According to HSE, interstitial nickel diffusion in sinoite (disilicon dinitride oxide) (path: the lowest for long-range travel along one line, charge +1) (remark: a rival form or path lies close; the supercell may bias an open shell's anisotropy; not checked against measurements) has a slope of the migration barrier with tensile biaxial strain in the (001) plane of -50 meV/% and a slope of the migration barrier with tensile strain under uniaxial stress along [100] of 9 meV/%.
At the HSE level, Fe migration by the vacancy mechanism in cubic Y2O3 in Ia-3 (path: the lowest for long-range travel, on Y's site, paired with a vacancy of Y, charge -3) (remark: a rival form or path lies close; the supercell may bias an open shell's anisotropy; not checked against measurements) shows a slope of the migration barrier with tensile biaxial strain in the (001) plane (minimum over orientations) of -82 meV/%, a slope of the migration barrier with tensile biaxial strain in the (001) plane (maximum over orientations) of 183 meV/%, a slope of the migration barrier with tensile strain under uniaxial stress along [110] (minimum over orientations) of -91 meV/% and a slope of the migration barrier with tensile strain under uniaxial stress along [110] (maximum over orientations) of 107 meV/%.
According to HSE, Ag migration by the interstitial mechanism in rutile GeO2 in P42/mnm (path: the lowest for long-range travel along one line, charge +2) (remark: the supercell may bias an open shell's anisotropy; not checked against measurements) has a slope of the migration barrier with tensile biaxial strain in the (001) plane of -15 meV/% and a slope of the migration barrier with tensile strain under uniaxial stress along [100] of -4 meV/%.
According to r²SCAN, interstitial iron diffusion in B4 zinc oxide (path: the lowest for long-range travel within one plane, charge +2) (remark: a rival form or path lies close; the supercell may bias an open shell's anisotropy; not checked against measurements) has a slope of the migration barrier with tensile biaxial strain in the (001) plane of -19 meV/%, a slope of the migration barrier with tensile strain under uniaxial stress along [100] (minimum over orientations) of -24 meV/% and a slope of the migration barrier with tensile strain under uniaxial stress along [100] (maximum over orientations) of 14 meV/%.